Relaxed structures from a DFT study of interstitial Na at the Te core of the Frank partial of interstitial type in CdTe (F-43m)

They can include metastable forms and reference structures, such as a clean host or a free molecule. Learned potentials proposed many of the starting structures, and made any amorphous part.

The defect in the dipole's cell (Cd312NaTe312, charge +1), relaxed in r2SCAN:
625
Lattice="24.1519 -24.6526 0.0031 23.9229 24.6526 -0.1369 0 0 18.5481" pbc="T T T"
Cd 41.66 2.272 -0.111
Te 33.538 3.311 -0.06
Cd 35.854 5.035 -0.056
Te 19.851 7.14 -0.056
Te 28.031 7.078 -0.079
Cd 22.582 8.01 -0.069
Cd 30.71 8.089 -0.103
Te 22.661 10.859 -0.089
Te 30.748 10.964 -0.117
Cd 25.357 11.783 -0.103
Cd 17.406 12.194 -0.068
Te 27.925 -15.627 -0.033
Cd 30.603 -14.752 -0.032
Te 14.677 -12.544 0.012
Te 30.621 -11.938 -0.028
Te 22.628 -11.832 -0.023
Cd 17.239 -11.273 -0.001
Cd 33.388 -11.331 -0.029
Cd 25.296 -10.856 -0.029
Te 33.349 -8.483 -0.025
Te 17.344 -8.418 0.013
Cd 12.037 -8.23 0.025
Te 25.331 -8.016 -0.022
Cd 36.127 -7.936 -0.011
Cd 19.925 -7.176 -0.009
Cd 28.033 -7.109 -0.025
Cd 6.743 -5.123 0.007
Te 36.078 -5.062 0.03
Te 19.946 -4.309 0.006
Te 28.092 -4.26 -0.019
Cd 30.834 -3.427 -0.014
Cd 22.63 -3.314 -0.01
Te 6.727 -2.299 0.024
Te 22.601 -0.456 -0.015
Te 30.848 -0.543 0.015
Cd 33.577 0.348 -0.009
Cd 17.098 0.38 -0.011
Cd 25.329 0.454 -0.012
Te 17.018 3.348 0.022
Te 25.298 3.305 -0.041
Cd 28.026 4.222 -0.046
Cd 19.765 4.263 -0.025
Te 11.845 8.575 0.013
Cd 14.686 8.793 -0.022
Te 14.626 11.655 -0.036
Te 12.179 -5.385 0.054
Cd 11.832 5.818 0.253
Na 11.67 0.116 0.378
Cd 37.74 1.978 1.084
Cd 40.498 -1.376 1.999
Te 8.146 1.495 1.972
Te 43.119 -2.347 2.102
Cd 45.509 2.388 2.12
Cd 24.121 23.217 2.136
Te 40.234 -5.806 2.184
Cd 42.985 -5.151 2.165
Te 40.354 1.407 2.199
Cd 5.414 2.36 2.161
Te 12.838 4.09 2.177
Te 37.397 4.509 2.242
Cd 39.96 5.753 2.152
Te 32.093 7.171 2.215
Cd 26.656 8.005 2.238
Cd 34.552 8.664 2.163
Te 26.713 10.855 2.215
Te 34.676 11.514 2.186
Cd 21.361 11.86 2.232
Cd 29.381 11.87 2.201
Te 21.397 14.695 2.203
Te 29.437 14.726 2.186
Cd 24.088 15.591 2.194
Cd 32.022 15.921 2.19
Cd 16.078 16.033 2.22
Te 24.094 18.424 2.165
Cd 26.744 19.398 2.172
Te 24.222 -23.266 2.255
Te 21.394 -19.451 2.288
Cd 24.015 -18.43 2.28
Te 16.005 -16.081 2.312
Te 31.913 -15.723 2.283
Te 23.958 -15.604 2.287
Cd 18.601 -14.919 2.298
Cd 26.612 -14.639 2.279
Te 34.678 -12.338 2.313
Te 18.648 -12.082 2.308
Cd 13.28 -11.785 2.335
Te 26.625 -11.811 2.291
Cd 21.258 -10.937 2.297
Cd 29.322 -10.928 2.288
Te 37.419 -9.039 2.301
Te 21.301 -8.087 2.304
Te 29.353 -8.095 2.294
Cd 15.924 -7.562 2.299
Cd 32.104 -7.356 2.29
Cd 23.973 -7.09 2.298
Te 8.191 -5.894 2.307
Te 15.967 -4.68 2.281
Te 32.131 -4.491 2.304
Te 24.017 -4.239 2.3
Cd 18.543 -3.403 2.321
Cd 26.726 -3.321 2.301
Te 2.839 -2.418 2.304
Cd 14.044 -1.373 2.314
Cd 8.137 -1.326 2.255
Te 18.486 -0.509 2.326
Te 26.738 -0.467 2.302
Cd 29.467 0.43 2.33
Cd 21.206 0.468 2.303
Te 21.158 3.329 2.295
Te 29.428 3.294 2.275
Cd 23.902 4.221 2.282
Cd 32.13 4.269 2.253
Cd 15.63 4.594 2.266
Te 5.059 5.173 2.253
Cd 7.672 6.134 2.287
Te 23.947 7.072 2.251
Te 15.822 7.504 2.278
Cd 18.58 8.217 2.266
Te 18.629 11.072 2.251
Cd 13.333 12.753 2.285
Te 13.413 -8.937 2.37
Cd 10.776 -4.708 2.391
Cd 34.915 -3.819 2.365
Te 34.881 -0.884 2.352
Cd 10.528 9.496 2.367
Te 10.969 -1.856 2.571
Cd 37.065 0.022 3.995
Te 39.048 -2.048 4.324
Cd 44.387 -1.422 4.431
Te 44.296 1.385 4.444
Cd 11.769 5.477 4.397
Cd 25.523 -22.247 4.524
Cd 38.906 -4.831 4.501
Te 4.027 1.426 4.452
Cd 41.642 2.27 4.55
Cd 9.014 2.353 4.508
Te 41.391 5.069 4.478
Te 35.953 7.9 4.481
Cd 30.711 8.091 4.533
Cd 38.484 9.25 4.495
Te 22.669 10.859 4.548
Te 30.748 10.965 4.52
Cd 25.363 11.788 4.534
Cd 33.283 12.294 4.509
Te 25.415 14.632 4.509
Te 17.36 14.995 4.54
Cd 28.076 15.622 4.506
Cd 20.106 15.7 4.52
Te 20.119 18.517 4.484
Te 28.095 18.464 4.48
Cd 22.8 19.405 4.484
Te 22.863 22.233 4.451
Te 25.308 -19.424 4.588
Cd 20.078 -18.532 4.612
Cd 27.942 -18.454 4.575
Te 20.002 -15.719 4.617
Te 27.917 -15.634 4.589
Cd 22.628 -14.662 4.607
Cd 30.589 -14.746 4.585
Te 14.689 -12.557 4.64
Te 30.617 -11.934 4.606
Te 22.625 -11.829 4.618
Cd 17.24 -11.257 4.614
Cd 33.378 -11.296 4.627
Cd 25.294 -10.855 4.611
Te 33.347 -8.458 4.616
Te 17.33 -8.402 4.609
Te 25.331 -8.015 4.618
Cd 36.13 -7.933 4.624
Cd 19.921 -7.19 4.622
Cd 28.034 -7.108 4.616
Cd 6.78 -5.099 4.615
Te 19.957 -4.323 4.613
Te 28.091 -4.259 4.622
Cd 30.835 -3.43 4.622
Cd 22.636 -3.315 4.614
Te 6.838 -2.266 4.571
Cd 4.148 -1.392 4.587
Te 22.619 -0.458 4.61
Cd 33.575 0.349 4.632
Cd 25.343 0.455 4.617
Te 25.306 3.306 4.599
Te 33.538 3.312 4.575
Te 16.959 3.375 4.587
Cd 28.032 4.224 4.593
Cd 19.727 4.261 4.601
Cd 35.85 5.043 4.579
Te 8.97 5.152 4.578
Te 19.853 7.138 4.586
Te 28.033 7.08 4.556
Cd 22.585 8.009 4.572
Te 11.834 8.315 4.606
Cd 14.64 8.752 4.583
Te 14.587 11.612 4.602
Cd 17.369 12.165 4.565
Te 9.484 -9.513 4.652
Cd 12.013 -8.18 4.699
Te 36.08 -5.058 4.668
Cd 14.687 -4.072 4.746
Te 30.847 -0.544 4.654
Cd 17.16 0.443 4.679
Te 12.114 -5.338 4.786
Te 14.68 -1.178 4.926
Te 11.765 1.759 4.931
Cd 11.687 -1.08 5.175
Cd 37.72 1.987 5.67
Cd 40.484 -1.378 6.643
Te 43.104 -2.347 6.746
Cd 45.569 2.378 6.741
Cd 24.153 23.234 6.747
Te 40.224 -5.808 6.819
Cd 42.974 -5.152 6.803
Te 7.694 1.384 6.755
Te 40.313 1.403 6.842
Cd 39.948 5.757 6.789
Cd 34.552 8.655 6.805
Te 34.676 11.502 6.825
Cd 29.382 11.872 6.84
Te 21.401 14.696 6.836
Te 29.435 14.727 6.827
Cd 24.093 15.593 6.826
Cd 32.012 15.942 6.83
Te 24.112 18.426 6.796
Cd 26.765 19.405 6.795
Te 24.293 -23.246 6.862
Te 21.403 -19.46 6.922
Te 29.21 -19.411 6.908
Cd 24.018 -18.432 6.905
Te 31.901 -15.714 6.9
Te 23.964 -15.607 6.921
Cd 18.591 -14.905 6.929
Cd 26.622 -14.649 6.912
Te 34.681 -12.386 6.917
Te 18.634 -12.068 6.937
Te 26.627 -11.817 6.926
Cd 21.249 -10.936 6.936
Cd 29.321 -10.932 6.927
Te 37.412 -9.044 6.937
Te 21.295 -8.084 6.942
Te 29.356 -8.097 6.933
Cd 32.104 -7.343 6.936
Cd 23.967 -7.085 6.934
Te 32.138 -4.48 6.943
Te 24.007 -4.234 6.938
Cd 18.615 -3.394 6.942
Cd 26.718 -3.318 6.938
Te 2.872 -2.408 6.888
Cd 8.087 -1.428 6.95
Te 26.732 -0.465 6.943
Cd 21.256 0.48 6.938
Cd 5.084 2.435 6.851
Te 21.152 3.338 6.917
Te 29.43 3.293 6.913
Cd 23.896 4.226 6.912
Cd 32.132 4.267 6.891
Te 37.391 4.501 6.874
Cd 7.712 6.149 6.892
Te 23.955 7.075 6.889
Te 32.091 7.169 6.853
Te 15.809 7.509 6.916
Cd 26.663 8.008 6.875
Cd 18.585 8.224 6.904
Cd 10.528 9.427 6.892
Te 26.716 10.857 6.853
Te 18.627 11.076 6.883
Cd 21.363 11.86 6.864
Cd 13.326 12.75 6.925
Cd 16.071 16.031 6.855
Te 15.999 -16.078 6.953
Cd 13.285 -11.816 6.962
Te 13.432 -8.977 6.99
Cd 15.976 -7.68 6.981
Te 8.154 -5.877 6.956
Te 16.127 -4.824 7.014
Cd 34.922 -3.806 7.002
Te 34.904 -0.868 6.988
Te 18.568 -0.512 6.963
Cd 29.462 0.428 6.968
Cd 15.911 4.565 6.981
Cd 10.672 -4.544 7.114
Te 12.982 4.751 7.061
Te 10.751 -1.775 7.63
Te 12.039 2.169 7.638
Cd 37.07 0.033 8.667
Cd 9.215 2.529 8.763
Te 14.541 -0.925 8.872
Te 39.044 -2.052 8.972
Cd 38.906 -4.836 9.143
Cd 44.405 -1.421 9.059
Te 44.31 1.387 9.053
Te 41.392 5.069 9.108
Te 35.956 7.891 9.121
Cd 38.482 9.251 9.14
Cd 33.284 12.303 9.143
Te 25.405 14.626 9.148
Cd 28.065 15.613 9.144
Te 20.13 18.532 9.116
Te 28.065 18.451 9.125
Cd 22.812 19.417 9.108
Te 22.887 22.244 9.064
Cd 25.447 -22.232 9.224
Te 25.293 -19.409 9.231
Cd 20.078 -18.528 9.237
Cd 27.926 -18.436 9.228
Te 19.999 -15.715 9.245
Te 27.921 -15.619 9.236
Cd 30.606 -14.759 9.234
Cd 22.627 -14.665 9.238
Te 30.621 -11.944 9.242
Cd 33.385 -11.328 9.234
Cd 25.294 -10.855 9.243
Te 33.348 -8.48 9.245
Cd 28.031 -7.106 9.248
Cd 14.656 -3.777 9.19
Cd 4.051 -1.404 9.241
Te 3.929 1.414 9.19
Cd 41.655 2.272 9.159
Te 25.303 3.308 9.231
Te 33.538 3.31 9.214
Cd 28.03 4.225 9.228
Cd 19.747 4.258 9.245
Cd 35.855 5.031 9.219
Te 9.055 5.262 9.201
Te 19.859 7.138 9.219
Te 28.034 7.081 9.195
Cd 22.586 8.01 9.206
Cd 30.712 8.093 9.172
Cd 14.689 8.798 9.246
Te 22.665 10.86 9.185
Te 30.752 10.968 9.158
Te 14.628 11.661 9.237
Cd 25.361 11.784 9.171
Cd 17.408 12.199 9.204
Te 17.378 15.024 9.175
Cd 20.125 15.716 9.154
Te 14.681 -12.558 9.289
Te 22.626 -11.831 9.25
Cd 17.248 -11.3 9.279
Te 9.496 -9.507 9.276
Te 17.367 -8.45 9.301
Cd 12.041 -8.193 9.307
Te 25.329 -8.014 9.251
Cd 36.126 -7.935 9.262
Cd 19.932 -7.179 9.267
Te 12.219 -5.361 9.337
Cd 6.748 -5.124 9.283
Te 36.078 -5.061 9.303
Te 19.963 -4.314 9.28
Te 28.091 -4.257 9.255
Cd 30.834 -3.426 9.26
Cd 22.64 -3.315 9.265
Te 6.713 -2.303 9.258
Te 22.62 -0.457 9.266
Te 30.85 -0.542 9.29
Cd 17.056 0.315 9.272
Cd 33.579 0.348 9.265
Cd 25.342 0.457 9.265
Te 17.015 3.329 9.293
Te 11.848 8.586 9.276
Cd 11.818 5.834 9.522
Cd 37.742 1.976 10.36
Te 8.043 1.539 11.213
Cd 40.502 -1.374 11.274
Cd 42.987 -5.146 11.439
Te 43.124 -2.342 11.378
Cd 13.679 -1.064 11.417
Cd 5.343 2.393 11.415
Cd 45.493 2.39 11.39
Cd 39.96 5.748 11.427
Cd 34.553 8.664 11.438
Te 24.089 18.426 11.436
Cd 26.739 19.399 11.438
Cd 24.111 23.221 11.403
Te 24.204 -23.263 11.52
Cd 24.006 -18.426 11.549
Te 31.914 -15.745 11.542
Cd 26.609 -14.635 11.549
Te 40.236 -5.802 11.458
Te 15.999 -4.698 11.543
Cd 8.058 -1.255 11.483
Te 40.358 1.408 11.474
Te 29.43 3.295 11.549
Te 12.864 4.151 11.463
Cd 32.131 4.27 11.528
Te 37.397 4.507 11.517
Cd 15.652 4.62 11.517
Te 5.056 5.204 11.529
Cd 7.698 6.102 11.539
Te 23.951 7.074 11.527
Te 32.094 7.172 11.489
Te 15.836 7.53 11.55
Cd 26.659 8.008 11.513
Cd 18.593 8.231 11.535
Te 26.717 10.858 11.49
Te 18.637 11.084 11.523
Te 34.678 11.512 11.461
Cd 21.368 11.866 11.504
Cd 29.384 11.875 11.475
Te 21.399 14.7 11.476
Te 29.443 14.731 11.46
Cd 24.09 15.595 11.465
Cd 32.028 15.936 11.459
Cd 16.08 16.038 11.494
Te 21.387 -19.448 11.561
Te 16.007 -16.087 11.589
Te 23.955 -15.601 11.56
Cd 18.605 -14.928 11.577
Te 34.676 -12.319 11.58
Te 18.655 -12.093 11.593
Cd 13.282 -11.786 11.607
Te 26.625 -11.807 11.563
Cd 21.26 -10.938 11.573
Cd 29.322 -10.925 11.555
Te 37.421 -9.032 11.574
Te 13.426 -8.943 11.636
Te 21.305 -8.088 11.583
Te 29.353 -8.093 11.566
Cd 15.936 -7.562 11.57
Cd 32.104 -7.356 11.563
Cd 23.976 -7.09 11.575
Te 8.215 -5.882 11.572
Cd 10.784 -4.619 11.641
Te 32.132 -4.491 11.578
Te 24.021 -4.239 11.579
Cd 34.916 -3.817 11.639
Cd 18.553 -3.408 11.594
Cd 26.729 -3.319 11.578
Te 2.825 -2.418 11.561
Te 34.884 -0.882 11.628
Te 18.499 -0.518 11.594
Te 26.741 -0.466 11.582
Cd 29.47 0.431 11.606
Cd 21.206 0.469 11.574
Te 21.164 3.329 11.559
Cd 23.906 4.223 11.552
Cd 10.517 9.52 11.613
Cd 13.334 12.761 11.555
Te 10.871 -1.777 11.728
Cd 37.066 0.022 13.276
Te 39.052 -2.045 13.6
Cd 11.785 5.565 13.633
Cd 44.393 -1.42 13.709
Te 3.981 1.426 13.711
Te 44.301 1.388 13.725
Cd 8.947 2.387 13.707
Te 28.085 18.464 13.749
Te 22.87 22.239 13.73
Cd 25.484 -22.241 13.797
Cd 27.928 -18.441 13.845
Cd 30.591 -14.743 13.832
Cd 38.909 -4.829 13.777
Te 6.803 -2.265 13.808
Cd 4.116 -1.392 13.85
Cd 41.645 2.269 13.827
Te 16.977 3.372 13.834
Te 41.391 5.068 13.756
Te 28.034 7.081 13.831
Te 35.954 7.899 13.756
Cd 22.586 8.009 13.846
Cd 30.712 8.092 13.807
Cd 14.644 8.775 13.844
Cd 38.486 9.249 13.77
Te 22.669 10.86 13.822
Te 30.751 10.967 13.794
Cd 25.364 11.788 13.807
Cd 17.378 12.176 13.836
Cd 33.285 12.301 13.78
Te 25.412 14.632 13.782
Te 17.366 15.004 13.814
Cd 28.073 15.622 13.774
Cd 20.111 15.706 13.794
Te 20.122 18.523 13.759
Cd 22.803 19.41 13.758
Te 25.297 -19.418 13.86
Cd 20.078 -18.533 13.891
Te 20.005 -15.721 13.899
Te 27.916 -15.623 13.862
Cd 22.63 -14.662 13.884
Te 14.691 -12.558 13.914
Te 30.618 -11.93 13.873
Te 22.628 -11.829 13.895
Cd 17.241 -11.256 13.892
Cd 33.378 -11.293 13.902
Cd 25.297 -10.856 13.887
Te 9.491 -9.506 13.921
Te 33.349 -8.455 13.891
Te 17.334 -8.403 13.887
Cd 12.019 -8.161 13.947
Te 25.333 -8.015 13.895
Cd 36.132 -7.93 13.898
Cd 19.923 -7.188 13.899
Cd 28.036 -7.109 13.891
Cd 6.768 -5.098 13.852
Te 36.082 -5.055 13.942
Te 19.96 -4.322 13.897
Te 28.092 -4.26 13.899
Cd 14.681 -3.958 13.928
Cd 30.836 -3.43 13.898
Cd 22.637 -3.315 13.891
Te 22.613 -0.458 13.888
Te 30.847 -0.545 13.931
Cd 33.575 0.35 13.907
Cd 17.106 0.424 13.907
Cd 25.337 0.454 13.894
Te 25.306 3.306 13.873
Te 33.538 3.312 13.85
Cd 28.032 4.224 13.867
Cd 19.74 4.258 13.863
Cd 35.851 5.043 13.855
Te 8.991 5.181 13.863
Te 19.854 7.138 13.857
Te 11.83 8.383 13.871
Te 14.595 11.632 13.875
Te 12.137 -5.318 14.017
Te 14.587 -1.093 14.011
Te 11.691 1.777 14.084
Cd 11.581 -1.067 14.334
Cd 37.722 1.986 14.951
Cd 40.487 -1.377 15.92
Te 43.108 -2.345 16.023
Te 7.651 1.385 15.974
Cd 45.574 2.376 16.025
Cd 24.159 23.233 16.029
Te 40.227 -5.806 16.095
Cd 42.978 -5.15 16.079
Te 40.317 1.403 16.121
Cd 5.034 2.432 16.101
Cd 39.95 5.759 16.066
Cd 7.68 6.193 16.134
Te 32.092 7.169 16.127
Cd 26.66 8.005 16.149
Cd 34.552 8.658 16.078
Te 26.712 10.854 16.127
Te 34.677 11.506 16.097
Cd 21.36 11.857 16.137
Cd 29.379 11.867 16.112
Te 21.4 14.694 16.11
Te 29.426 14.722 16.098
Cd 24.092 15.593 16.1
Cd 32.002 15.93 16.093
Cd 16.074 16.034 16.13
Te 24.111 18.426 16.071
Cd 26.764 19.406 16.068
Te 24.299 -23.246 16.154
Te 21.403 -19.462 16.2
Te 29.198 -19.412 16.175
Cd 24.017 -18.431 16.183
Te 16 -16.075 16.229
Te 31.894 -15.678 16.168
Te 23.968 -15.606 16.198
Cd 18.592 -14.901 16.208
Cd 26.625 -14.648 16.192
Te 34.683 -12.376 16.198
Te 18.634 -12.064 16.218
Cd 13.285 -11.806 16.229
Te 26.63 -11.818 16.203
Cd 21.251 -10.935 16.213
Cd 29.325 -10.935 16.198
Te 13.43 -8.963 16.247
Te 37.415 -9.04 16.211
Te 21.294 -8.084 16.221
Te 29.358 -8.1 16.207
Cd 15.963 -7.637 16.231
Cd 32.106 -7.345 16.213
Cd 23.967 -7.086 16.21
Te 8.116 -5.888 16.214
Te 16.088 -4.772 16.225
Te 32.138 -4.482 16.219
Te 24.005 -4.235 16.217
Cd 18.604 -3.388 16.217
Cd 26.717 -3.32 16.215
Te 2.881 -2.405 16.175
Cd 7.978 -1.432 16.208
Te 18.524 -0.504 16.214
Te 26.728 -0.466 16.219
Cd 29.459 0.428 16.242
Cd 21.228 0.476 16.204
Te 21.15 3.335 16.19
Te 29.428 3.292 16.188
Cd 23.895 4.222 16.186
Cd 32.13 4.267 16.165
Te 37.393 4.503 16.15
Cd 15.966 4.555 16.221
Te 23.952 7.072 16.164
Te 15.793 7.509 16.183
Cd 18.583 8.221 16.171
Cd 10.527 9.439 16.179
Te 18.623 11.072 16.157
Cd 13.329 12.756 16.2
Cd 10.663 -4.654 16.336
Cd 34.923 -3.806 16.277
Te 34.902 -0.869 16.263
Te 13.044 4.85 16.29
Te 11.86 2.369 16.745
Te 10.667 -1.852 16.773
Cd 37.067 0.033 17.942
Cd 8.957 2.668 18.014
Te 39.042 -2.052 18.244
Te 14.56 -0.95 18.246
Cd 44.41 -1.423 18.337
Te 44.315 1.385 18.336
Te 22.892 22.242 18.345
Cd 38.906 -4.836 18.418
Cd 14.617 -3.862 18.431
Te 41.395 5.07 18.384
Te 35.956 7.896 18.394
Cd 38.48 9.262 18.412
Cd 33.281 12.297 18.415
Te 25.403 14.625 18.422
Te 17.378 15.02 18.449
Cd 28.063 15.611 18.418
Cd 20.125 15.713 18.429
Te 20.133 18.529 18.391
Te 28.061 18.451 18.401
Cd 22.815 19.415 18.385
Cd 25.472 -22.236 18.511
Te 25.296 -19.414 18.507
Cd 20.081 -18.528 18.516
Cd 27.93 -18.443 18.508
Te 20.001 -15.715 18.521
Cd 22.63 -14.666 18.515
Te 9.482 -9.511 18.546
Cd 4.055 -1.403 18.532
Te 3.963 1.417 18.484
Te 9.035 5.362 18.473
